Computed values

| crystal | space group | case | theory | remark | result | experimental value |
|---|---|---|---|---|---|---|
| Sc6ZrN7 | I4/mmm | - | r²SCAN | - | density 4.75 g cm⁻³; energy above the convex hull of competing phases 11 meV/atom; atomisation energy per atom 6.70 eV per atom; total DOS at the Fermi energy 0.11 per eV per atom | - |
| AgCdAuGeTe4 | I-4 | - | r²SCAN | - | magnetic moment per atom 0.00 Bohr magnetons per atom | - |
| Ga8Ge2As8H9Cl8F | P3m1 | - | HSE | - | calculated E_g 1.57 eV | - |
| NaNdTe2 | R-3m | temperature: 300 | Boltzmann equation in PET-OMat, on a structure that the potential relaxed and DFT didn't | - | κ_C/(κ_P + κ_C) at room temperature (phonon BTE, ML potential) 6.70 %; fractional four-phonon scattering rate Γ_4/Γ_tot of heat-carrying phonons at room temperature from the Boltzmann transport equation (BTE) using an ML interatomic potential 16.3 %; phonon mean free path at which the normalized cumulative κ_L reaches 0.5 (BTE with an MLFF, T = 300 K) 11.7 nm; κ_ph(300 K) along a from Boltzmann transport with a machine-learned force field 1.66 W/m-K; κ_L along b at room temperature (BTE, MLIP) 1.66 W/m-K; κ_L along c at room temperature (MLIP-BTE) 0.76 W/m-K | - |
| TeSe | P1 | - | HSE | - | calculated direct band gap 1.08 eV; calculated fundamental gap including spin–orbit effects 0.86 eV | Se0.5Te0.5 (alloy, P3121): optical gap 0.75 eV (approximate, nominal composition, optical absorption) |
| Sc4GeS3 | I4/mmm | - | r²SCAN | - | bulk elastic modulus 98 GPa | - |
| BeGaNS | R3m | temperature: 300, grain: 20 | r²SCAN | - | κ_L along the highest-κ direction at room temperature (r2SCAN, BTE) 90.48 W/m-K; Tr(κ_L)/3 of the isotopically pure material at room temperature (BTE, r2SCAN functional) 79.40 W/m-K; four-phonon scattering fraction for heat-carrying modes at room temperature from the Boltzmann transport equation with r2SCAN 4.1 %; Λ_50 at room temperature (phonon BTE, r2SCAN) 122.6 nm; κ_L along a at room temperature (BTE, r2SCAN) 90.48 W/m-K; lattice thermal conductivity along the b axis at room temperature (BTE, r2SCAN) 90.48 W/m-K | - |
| B2P2O7F2 | P-1 | - | r²SCAN | without LO-TO splitting | highest-frequency Γ mode without LO–TO splitting 1216 cm^-1 | - |
| Sr4Cu2O7 | P2_1/c | - | derived from AMSET without the carriers' screening of phonons (r2SCAN's bands fitted to HSE06's, with spin-orbit coupling), and from the phonons' Boltzmann equation (r2SCAN+U) | - | dimensionless figure of merit at 900 K, optimised over electron concentration, with the phonon thermal conductivity scaled from 300 K 0.040 | - |
| Y2Sc4O9 | P6_3cm | (21-30) facet | r²SCAN | - | surface energy γ 1.24 J/m2 | - |
| MnFeRh2 | P4/mmm | - | r²SCAN | - | maximum local moment m_max 3.94 Bohr magnetons; μ_0M 1.93 T; absolute spin polarisation at the Fermi level 42 %; min(E_non-FM) − E_FM 80 meV per magnetic atom | - |
| ZnRh2O4 | Fd-3m | - | fully quasi-harmonic phonons in HSE06 (with r2SCAN's k-mesh correction) | - | directionally averaged coefficient of linear thermal expansion at room temperature from HSE06 within the full quasiharmonic approximation 5.0 10⁻⁶/K | - |